Calculated properties

When PbCu₁₆Cd₇Si₈S₃₂(110) surface (Cm) is calculated with DFT-r2SCAN, the surface energy is 0.27 J m-2.